DFT results

When an ordered monolayer of the carboxylic acid C12H25NO2 (R-COOH → RCOO* + ½ H2, R = 11-aminoundecyl) on unfunctionalized RuAl(110) (molecular coverage 3.19 nm⁻², 2 per periodic cell) is calculated with optB88-vdW on rev-vdW-DF2 geometries (remark: not checked against measurements; r2SCAN+rVV10's magnetism here may be an artefact), the reaction energy per molecule relative to the uncoated surface and gas-phase molecules (negative = favorable) is -2.67 eV.
When an ordered monolayer of the thiol C10H5F17S (R-SH → RS* + ½ H2, R = 1H,1H,2H,2H-perfluorodecyl) on pristine Re(0001) (molecular coverage 3.05 nm⁻², 1 per periodic cell) is calculated with rev-vdW-DF2 (remark: not checked against measurements), the reaction energy per molecule relative to the uncoated surface and gas-phase molecules (negative = favorable) is -2.72 eV, the area-normalized reaction energy with respect to the uncoated substrate and the vapor (negative values favorable) is -8.3 eV/nm² and the φ (uncoated substrate) is 5.26 eV.
We ran r²SCAN+rVV10 on rev-vdW-DF2 geometries on an ordered monolayer of the phosphonic acid C12H27O3P (R-PO(OH)2 → RPO3H* + ½ H2, R = dodecyl) on pristine Cu(110) (molecular coverage 4.46 nm⁻², 2 per periodic cell) (remark: not checked against measurements; a thicker slab binds a little more weakly) and found that its reaction energy per molecule relative to the uncoated surface and gas-phase molecules (negative = favorable) is -3.34 eV.
We ran r²SCAN+rVV10 on rev-vdW-DF2 geometries on an ordered monolayer of the thiol C11H24OS (R-SH → RS* + H*, R = 11-hydroxyundecyl, H* on a surface anion) on unfunctionalized GaN(10-10) (molecular coverage 4.06 nm⁻², 2 per periodic cell) (remark: not checked against measurements) and found that its reaction energy per molecule relative to the uncoated surface and gas-phase molecules (negative = favorable) is -3.91 eV.
We ran BEEF-vdW on rev-vdW-DF2 geometries on an ordered monolayer of the carboxylic acid C8H8O2 (R-COOH → RCOO* + ½ H2, R = benzyl) on bare Rh(111) (4.6 molecules per nm², 2 per cell) (remark: not checked against measurements) and found that its reaction energy per molecule relative to the uncoated surface and gas-phase molecules (negative = favorable) is -0.56 eV and its φ (uncoated substrate) is 5.36 eV.
When an ordered monolayer of the amine C10H6F17N (R-NH2 → RNH2*, R = 1H,1H,2H,2H-perfluorodecyl) on pristine Ti(0001) (molecular coverage 2.25 nm⁻², 1 per periodic cell) is calculated with BEEF-vdW on rev-vdW-DF2 geometries (remark: not checked against measurements; r2SCAN+rVV10's magnetism here may be an artefact; without spin, though the layer may be magnetic), the reaction energy per molecule relative to the uncoated surface and gas-phase molecules (negative = favorable) is -1.74 eV.
We ran r²SCAN+rVV10 on rev-vdW-DF2 geometries on an ordered monolayer of the carboxylic acid C12H25NO2 (R-COOH → RCOO* + ½ H2, R = 11-aminoundecyl) on pristine Pt(111) (molecular coverage 5 nm⁻², 1 per periodic cell) (remark: not checked against measurements) and found that its reaction energy per molecule relative to the uncoated surface and gas-phase molecules (negative = favorable) is -1.36 eV and its φ (uncoated substrate) is 5.84 eV.
When an ordered monolayer of the carboxylic acid C13H10O2 (R-COOH → RCOO* + H*, R = biphenyl-4-yl, H* on a surface anion) on bare monoclinic HfO2(001) (3.79 molecules per nm², 2 per cell) is calculated with r²SCAN+rVV10 on rev-vdW-DF2 geometries (remark: not checked against measurements; the surface may rebuild to a lower form; includes a rearrangement of the surface), the reaction energy per molecule relative to the uncoated surface and gas-phase molecules (negative = favorable) is -3.38 eV.
When an ordered monolayer of the carboxylic acid C13H26O2 (R-COOH → RCOO* + ½ H2, R = dodecyl) on pristine Ni(111) (molecular coverage 4.81 nm⁻², 1 per periodic cell) is calculated with optB88-vdW on rev-vdW-DF2 geometries (remark: not checked against measurements), the reaction energy per molecule relative to the uncoated surface and gas-phase molecules (negative = favorable) is -2.34 eV.